Calculated properties

silicon, calcium interstitial, net charge +2 e; r2SCAN (remark: such values missed their lab check; one k-point can split like atoms by about 0.3 eV; the frozen core may make Si's shifts 10 to 20% too large); Si 2p ΔBE (initial state, defective minus perfect crystal, 4-atom average at 2.6 Å from the defect center) 1.08 eV; Si 2p ΔBE (initial state, defective minus perfect crystal, 6-atom average at 2.8 Å from the defect center) 0.86 eV; Si 2p ΔBE (initial state, defective minus perfect crystal, 5-atom average at 4.6 Å from the defect center) 0.51 eV
4H-SiC in P63mc, As on Si's site next to interstitial O, 4H polytype, charge -1, on the Si site with 4 C at 1.88 to 1.89 Å; r2SCAN (remark: such values missed their lab check); Si 2p ΔBE (initial state, defective minus perfect crystal, 2-atom average at 4.4 Å from the defect center) -0.62 eV; C 1s EB(defective) − EB(pristine) in the initial-state picture for an atom 4.9 Å from the defect centre -0.64 eV